Formula & Space group & Case & Theory & Remark & Result & experiment \\
\hline
paracelsian-type SrGa2Si2O8 & - & calculated at 300 K & r2SCAN meta-GGA & - & phonon frequency below which 50% of the heat is carried 45 cm-1; phonon frequency below which 90% of the heat is carried 130 cm-1 & - \\
rhombohedral Bi2NiGeO6 & R3 & calculated at 300 K & r²SCAN+U & - & ω at 50% κ_ph accumulation (100 nm grains) 55 cm-1; ω at 90% κ_ph accumulation (100 nm grains) 191 cm-1 & - \\
Sr2Mn3O8 & C2/m & - & r²SCAN+U and HSE06 & - & static k value 13 & - \\
Cd2GeAs4 & Pnma & - & r²SCAN + spin-orbit coupling & The undoped crystal's own electrons and holes change the coefficient by 10 μV/K or more up to 10¹⁸ per cm³ at 600 K and up to 10¹⁹ at 900 K, and the second set's often at heavier doping and lower temperature too. Those values, of which some even have their sign reversed, hang on the gap, and on giving electrons and holes the same relaxation time. r2SCAN usually makes a gap too narrow. HSE06 gives these bands a gap of 0.66 eV & undoped Seebeck coefficient at 300 K -392 uV/K; undoped Seebeck coefficient at 600 K -226 uV/K; undoped Seebeck coefficient at 900 K -152 uV/K & - \\
monoclinic tantalum trisulphide & C2/m & calculated at 300 K & r²SCAN+rVV10 & - & ω at 50% κ_ph accumulation (100 nm grains) 78 cm-1; ω at 90% κ_ph accumulation (100 nm grains) 249 cm-1 & - \\
Mg2SnGeP4 & I-4 & electrons & HSE06 + spin-orbit coupling & - & Seebeck coefficient at 600 K and a carrier concentration of 1e+18 cm⁻³ -635 uV/K; Seebeck coefficient at 600 K and a carrier concentration of 1e+19 cm⁻³ -438 uV/K; Seebeck coefficient at 600 K and a carrier concentration of 1e+20 cm⁻³ -251 uV/K; Seebeck coefficient at 600 K and a carrier concentration of 1e+21 cm⁻³ -110 uV/K & - \\
K3NpO4(O2) & P21/c & - & r2SCAN meta-GGA & - & rms displacement of O along the a axis at 298 K 0.136 angstrom; u_rms(O) along b at 298 K 0.132 angstrom; O c-axis RMS displacement at 298 K 0.123 angstrom & - \\
orthorhombic SrAg2SiSe4 & I222 & - & r²SCAN + spin-orbit coupling & The undoped crystal's own electrons and holes change the coefficient by 10 μV/K or more up to 10¹⁸ per cm³ at 900 K, and the second set's often at heavier doping and lower temperature too. Those values hang on the gap, and on giving electrons and holes the same relaxation time. r2SCAN usually makes a gap too narrow. HSE06 gives these bands a gap of 0.97 eV & c-axis Seebeck coefficient α_c (undoped, T = 300 K) -248 uV/K; c-axis Seebeck coefficient α_c (undoped, T = 600 K) -129 uV/K; c-axis Seebeck coefficient α_c (undoped, T = 900 K) -92 uV/K & - \\
monoclinic Zn2NiSeO6 & C2/c & calculated at 600 K & r²SCAN+U & - & phonon frequency below which 50% of the heat is carried 57 cm-1; phonon frequency below which 90% of the heat is carried 125 cm-1 & - \\
gallium(III) antimonide & - & - & r²SCAN+rVV10 & - & mean phonon frequency ⟨ω⟩ for Ga atoms 165 cm-1; mean phonon frequency ⟨ω⟩ for Sb atoms 131 cm-1 & - \\
Bi2Mg4O9 & P-3c1 & at 600 K & r2SCAN meta-GGA & - & a-axis lattice thermal conductivity 3.6 W/(m K); b-direction phonon thermal conductivity k_ph 3.6 W/(m K); lattice thermal conductivity κ_l in the c direction 4.1 W/(m K) & - \\
kermesite (antimony oxysulfide) & P-1 & - & HSE06 hybrid DFT & - & optical permittivity ε_opt 7.44; index of refraction 2.73; birefringence 0.434; optical reflectivity at photon energies below E_g 0.215; optical polarizability 18.1 Å³ per formula unit & refractive index = 2.75 (kermesite, at 589 nm, anisotropic crystal) \\